Computed values

PBEsol predicts that DyZnTl in P63/mmc has a density of 10.57 g/cm³, a mean distance to the nearest neighbour of 2.883 Å, a lattice constant a of 4.683 Å, a lattice constant c of 7.149 Å and a mean distance from the Dy site to its 12 nearest neighbours of 3.241 Å.